crystal & space group & case & functional & d(Ga–As) of the most stretched bond at tensile strain ε = 0% [Å] & d(Ga–As) of the most stretched bond at tensile strain ε = 1% [Å] & d(Ga–As) of the most stretched bond at tensile strain ε = 2.5% [Å] & d(Ga–As) of the most stretched bond at tensile strain ε = 5% [Å] & d(Ga–As) of the most stretched bond at tensile strain ε = 7.5% [Å] & d(Ga–As) of the most stretched bond at tensile strain ε = 10% [Å] \\
\hline
GaAs & No. 216 & ordered alloy with antimony at a site fraction x = 1/8 on the arsenic sublattice, electrically neutral F-43m cell of Ga8As7Sb, tensile test along [111], fully relaxed apart from the imposed strain & r²SCAN & 2.484 & 2.501 & 2.528 & 2.579 & 2.637 & 2.710 \\